Simulation summary

Formula  Space group  Case  Functional  Remark  Substitution energy [eV]
monoclinic Sn2GeSi3N8  No. 6  Sb_Si defect (site 3 of 3), site fraction 1/6  PBE+D3  doubtful: it includes the strain energy of another functional's geometry  5.4
rhombohedral BaMgSe2  No. 166  Bi_Se defect, site fraction 1/14  AM05  doubtful: it includes the strain energy of another functional's geometry  3.3
tetragonal GaAlSb2  No. 115  Se_Sb defect, site fraction 1/16  RPBE  doubtful: it includes the strain energy of another functional's geometry  -0.4
monoclinic Ba3LaAs2  No. 12  Cd_As defect, site fraction 1/10  PET-OMat-S (machine-learned potential)  -  2.5
diamond cubic Si  Fd-3m  P substituting for Si, 1 in 54  PET-MAD-S 1.6 (machine-learned potential)  -  -0.1
trigonal Sc2InN3  No. 164  C_N defect (next to 3 In and 3 Sc), site fraction 1/12  GGA-PBE  -  3.2
monoclinic Hf5C2N3  No. 12  B_C defect, site fraction 1/6  GGA-PBE  doubtful: it includes the strain energy of another functional's geometry  1.2
rhombohedral CsGeBr3  R3m  Al substituting for Ge, 1 in 7  r²SCAN  doubtful: it includes the strain energy of another functional's geometry  -0.6
BaSi6N8  Imm2  S substituting for N (site 3 of 3), 1 in 16  GGA-PBE  doubtful  2.7
cristobalite-like BPO4  -  Ge_B defect, site fraction 1/5  PET-OMat-S (machine-learned potential)  -  4.4
WMo3N4  P-6m2  P substituting for N (next to 3 Mo and 3 W), 1 in 16  PET-MAD-S 1.6 (machine-learned potential)  -  1.9
trigonal In3ScAl2N6  No. 157  Hg_In defect, site fraction 1/9  MACE-MPA-0 (machine-learned potential)  -  2.6
tetragonal Sn3CuO4  No. 99  Ga_Cu defect, site fraction 1/4  rVV10  -  -1.4
HfTa2C3  C2/m  P substituting for C (site 1 of 2), 1 in 15  MACE-MPA-0 (machine-learned potential)  -  1.2
C15 YNi2  -  Ag_Ni defect, site fraction 1/16  PET-OMat-S (machine-learned potential)  -  0.7
romarchite (SnO)  -  Sb_Sn defect, site fraction 1/16  DFT-LDA  doubtful: it includes the strain energy of another functional's geometry  1.1
trigonal Mo2SeTe3  No. 156  Sb_Te defect (site 6 of 6), site fraction 1/18  r²SCAN  doubtful: it includes the strain energy of another functional's geometry  1.2
rhombohedral CdGeO3  No. 167  Sb_Ge defect, site fraction 1/8  LAK  doubtful: it includes the strain energy of another functional's geometry  1.6
trigonal AuCuSb2  No. 164  Pt_Cu defect, site fraction 1/9  GGA-PBE  doubtful: it includes the strain energy of another functional's geometry  -0.9
orthorhombic MgAl3  No. 65  Sn_Mg defect, site fraction 1/8  LAK  doubtful  1.1
Pb5SnS3Se3  P1  Cl substituting for S (next to 5 Pb and 1 Sn), 1 in 6  GGA-PBE  doubtful: it includes the strain energy of another functional's geometry  -0.3
rhombohedral PtHg2GaPb2  No. 166  Zn_Ga defect, site fraction 1/4  GGA-PBE  doubtful  0.1
orthorhombic TiNb2MoSi8  No. 21  Ga_Si defect (next to 1 Mo, 3 Nb, 9 Si and 1 Ti), site fraction 1/16  rev-vdW-DF2  doubtful: it includes the strain energy of another functional's geometry  0.2
tetragonal Al2SbAs  No. 115  In_Al defect, site fraction 1/16  GGA-PBE  -  0.3